Simulation summary

Ru(0001) with no preadsorbed species, band of the antisymmetric deformation of CH3 bonded to Pt (6 modes per cell) at the reacting site after the step Pt(MeCp)Me3 → C9H15Pt* + H* (Pt(MeCp)Me3 dissociates at a C-H bond of the ring's methyl), cell area 1.0 nm² / PBEsol (remark: not checked against measurements; the product may have lower forms) / per-cell infrared absorption intensity for light polarized normal to the surface: 9.7 km/mol
Mo(110) with no preadsorbed species, band of the umbrella of CH3 bonded to Al (one mode per cell) at the reacting site after the step AlMe2(OiPr) → AlMe(OiPr)* + Me*, cell area 1.1 nm² / r²SCAN+rVV10 (remark: not checked against measurements; the product may have lower forms) / per-cell infrared absorption intensity for light polarized normal to the surface: 6.8 km/mol
AlN(10-10), with one NH2 on each top Al and one H on each top N, band of the antisymmetric Al-N stretch of N bonded to three Al and Hf (3 modes per cell) at the reacting site after the step N-H* + N-Hf(NH2)3* → (N)2Hf(NH2)2* + NH3 (earlier: HfCl4 binds at N-H and loses Cl as HCl, then NH3 replaces the grafted group's Cl with NH2, releasing HCl (three times)), 0.9 nm² cell / PBEsol (remark: not checked against measurements; the product may have lower forms; rough, from few k-points) / absolute IR intensity A per cell (E ∥ surface, both directions summed): 420 km/mol
(101)-oriented alpha-cristobalite SiO$_2$ with 4.9 Q3 Si-OH surface sites per nm², band of the Si-O stretch of OH bonded to Si (mixed with the bend of OH bonded to Si; motion of the slab's own bonds; 7 modes per cell) at the reacting site before the step O-H* + Si(nPr)(OMe)3 → O-Si(OMe)3* + C3H8, cell area 1.6 nm² / PBEsol (remark: not checked against measurements) / per-cell infrared absorption intensity for light polarized normal to the surface: 470 km/mol
zinc-blende ZnS(110), with one H2S for each top Zn, a third of them split into SH and H, band of the Hf-Cl stretch of Cl bonded to Hf (mixed with the Zn-S stretch of SH bonded to Hf and Zn; one mode per cell) at the reacting site after the step S-H* + HfCl4 → S-HfCl3* + HCl, 1.2 nm² cell / rev-vdW-DF2 (remark: not checked against measurements; the product may have lower forms) / per-cell infrared absorption intensity for light polarized normal to the surface: 1.5 km/mol
β-Si$_3$N$_4$(0001) with 6.0 NH$_2$/nm² and 6.0 NH/nm², band of the scissor of NH2 bonded to Si (one mode per cell) at the reacting site before the step N-H* + SiCl4 → N-SiCl3* + HCl, cell area 1.5 nm² / PBEsol (remark: not checked against measurements) / per-cell infrared absorption intensity for light polarized normal to the surface: 29 km/mol
amorphous InGaZnO$_4$ with a surface OH density of 6.9 nm⁻², band of the symmetric Mo-O stretch of O bonded to Mo (one mode per cell) at the reacting site after the step O-H* + MoO2Cl2 → O-MoO2Cl* + HCl, cell area 1.2 nm² / PBEsol (remark: not checked against measurements; one small patch, and a learned potential made the glass; the product may have lower forms) / per-cell infrared absorption intensity for light polarized normal to the surface: 29 km/mol
Al(111) with no preadsorbed species, band of the rock of CH3 bonded to Si (the highest in wavenumber of 3 such; 3 modes per cell) at the reacting site before the step SiMe3* → SiMe2* + Me* (earlier: SiMe3(NMe2) dissociates at its bond to NMe2), cell area 1.1 nm² / PBEsol (remark: not checked against measurements) / per-cell infrared absorption intensity for light polarized normal to the surface: 81 km/mol
surface-hydroxylated α-Al$_2$O$_3$(0001) with bridge-bonded OH at an areal density of 15.3 nm⁻², band of the antisymmetric deformation of CH3 bonded to Si (6 modes per cell) at the reacting site before the step O-SiMe3* + Al2Me6 → O-Al2Me5* + SiMe4 (earlier: SiMe3(NMe2) binds at O-H and loses NMe2 as HNMe2), cell area 1.4 nm² / r²SCAN+rVV10 (remark: not checked against measurements) / per-cell infrared absorption intensity for light polarized normal to the surface: 9.7 km/mol
pristine InP(110), band of the antisymmetric Hf-Cl stretch of Cl bonded to Hf and In (one mode per cell) at the reacting site after the step HfCl4 → HfCl3* + Cl*, cell area 1.5 nm² / r²SCAN+rVV10 (remark: not checked against measurements; noisy force constants; the product may have lower forms) / per-cell infrared absorption intensity for light polarized normal to the surface: 0.7 km/mol
Ir(111) with no preadsorbed species, band of the antisymmetric deformation of GeH3 bonded to Ir (2 modes per cell) at the reacting site after the step GeH4 → GeH3* + H*, cell area 1.0 nm² / rev-vdW-DF2 (remark: not checked against measurements; the product may have lower forms) / per-cell infrared absorption intensity for light polarized normal to the surface: 0.3 km/mol
clean h-La$_2$O$_3$(0001) surface, band of the antisymmetric Si-C stretch of CH3 bonded to Si (mixed with the rock of CH3 bonded to Si; 2 modes per cell) at the reacting site after the step SiMe3(NMe2) → SiMe3* + NMe2*, cell area 1.2 nm² / rev-vdW-DF2 (remark: not checked against measurements; the product may have lower forms) / per-cell infrared absorption intensity for light polarized normal to the surface: 0.1 km/mol
otherwise H-terminated Si(110), band of the antisymmetric deformation of CH3 bonded to Ge (2 modes per cell) at the reacting site before the step CH3* + H* → CH4(g) (at two bonded surface atoms (Ge-CH3 and Ge-H)), cell area 1.3 nm² / r²SCAN+rVV10 (remark: not checked against measurements) / per-cell infrared absorption intensity for light polarized normal to the surface: 3.2 km/mol
OH-covered monoclinic HfO$_2$($\bar{1}$11) (2.3 terminal OH nm⁻², 2.3 bridging OH nm⁻²), band of the skeletal bend at C bonded to two C and N (mixed with the skeletal bend at CH bonded to two C; the 2nd highest in wavenumber of 3 such; one mode per cell) at the reacting site after the step OH* + aniline → NHPh* + H2O, cell area 1.3 nm² / r²SCAN+rVV10 (remark: not checked against measurements; the product may have lower forms) / per-cell infrared absorption intensity for light polarized normal to the surface: 9.5 km/mol
2×1-reconstructed (100) face of germanium with each row consisting of identically oriented OH–Ge–Ge–H dimers, band of the O-H stretch of weakly hydrogen-bonded OH bonded to Ge (one mode per cell) at the reacting site after the step O-H* + HfCl4 → O-HfCl3* + HCl, cell area 1.3 nm² / rev-vdW-DF2 (remark: not checked against measurements; the product may have lower forms) / per-cell infrared absorption intensity for light polarized normal to the surface: 6.9 km/mol